First-principles data

At the RPBE//r²SCAN+rVV10 level, the reaction O-AlMe2* + NH2 → O-AlMe(CH2)* + NH3 (hydrogen abstraction by a radical; following O-H* + AlMe3 → O-AlMe2* + CH4; the grafted Al is bonded to one O and one OH of the surface) on α-cristobalite SiO2(101) with 4.9 single silanols per nm² (1.63 nm² cell) (remark: not checked against measurements; depends by tenths of an eV on whether the radical is hydrogen-bonded; depends on whether the radical takes a hydrogen bond) shows a transition-state energy above the adsorbed reactants of 0.17 eV, an energy of the transition state with respect to the infinitely separated reactants of -0.01 eV, a reverse energy barrier from the product state before desorption of 0.57 eV and an overall barrier height including desorption, max(E_j − E_i) over all states i and later states j of 0.17 eV.
At the rev-vdW-DF2//r²SCAN+rVV10 level, the reaction GeH4(g) + H* → GeH3* + H2(g) (exchange with a surface group; the molecule's Ge atom gives one of its own H atoms to the leaving group, and takes the surface's) at a surface Si atom on strained Si(001)-2x1:H (−1.5% in-plane, negative for compression) (2.29 nm² simulation cell) (remark: not checked against measurements; a lower path may exist) shows a transition-state energy relative to the adsorbed state of 1.95 eV, a TS energy vs. separated reactants of 1.77 eV, an energy barrier of the reverse surface reaction, from adsorbed products of 2.15 eV and an energetic span δE, max(E_j − E_i) with state j after state i, desorption included of 1.95 eV.